Computed values

crystal  space group  case  theory  remark  lowest plasmon energy (best-conducting or mean polarization) [eV]
Y6Sc7Te14  R-3  wavelength: 633, thickness: 10  r²SCAN, for the best-conducting or the mean polarisation  above a zero of ε1 at 1.84 eV that is too damped to count  16.17